{"compound": "Ni₁₂PdFe₃", "space_group": "P4/mmm", "method": "PET-OMat-S (machine-learned potential)", "G_VRH [GPa]": 90.67, "Young's modulus (Voigt–Reuss–Hill average) [GPa]": 232.7, "C11 [GPa]": 251.8, "C12 [GPa]": 143.1, "C13 [GPa]": 142.2, "C33 [GPa]": 253.4}
{"compound": "Zn₄Fe₅Si", "space_group": "P4/mmm", "method": "PBEsol", "calculated band gap Eg [eV]": 0.0}